First-principles data

According to transition-state theory with Eckart tunneling on PW6B95-D3(BJ)//ωB97X-D3(BJ), the gas-phase reaction Hf(CH3O)(MeCp)2(CH3) + SiH3OH → Hf(OSiH3)(MeCp)2(CH3) + CH3OH (second reactant: a molecular model of a lone silanol, in its smallest model; surface modeled: silica) (remark: not checked against measurements; overstated, as the saddle lies below the reactants) has a base-10 logarithm of the limiting high-pressure rate constant k∞ in cm³ molecule⁻¹ s⁻¹ at 100 °C of -15.2, a base-10 logarithm of the limiting high-pressure rate constant k∞ in cm³ molecule⁻¹ s⁻¹ at 200 °C of -15.4, a base-10 logarithm of the limiting high-pressure rate constant k∞ in cm³ molecule⁻¹ s⁻¹ at 300 °C of -15.5 and a base-10 logarithm of the limiting high-pressure rate constant k∞ in cm³ molecule⁻¹ s⁻¹ at 400 °C of -15.6.

At the transition-state theory with Eckart tunneling on r²SCAN-D4//ωB97X-D3(BJ) level, the exchange reaction WF6(g) + Al(CH3)3(g) → W(CH3)F5(g) + Al(CH3)2F(g) (remark: not checked against measurements) shows a base-10 logarithm of the limiting high-pressure rate constant k∞ in cm³ molecule⁻¹ s⁻¹ at 100 °C of -16.5, a base-10 logarithm of the limiting high-pressure rate constant k∞ in cm³ molecule⁻¹ s⁻¹ at 200 °C of -16.1, a base-10 logarithm of the limiting high-pressure rate constant k∞ in cm³ molecule⁻¹ s⁻¹ at 300 °C of -15.8 and a base-10 logarithm of the limiting high-pressure rate constant k∞ in cm³ molecule⁻¹ s⁻¹ at 400 °C of -15.6.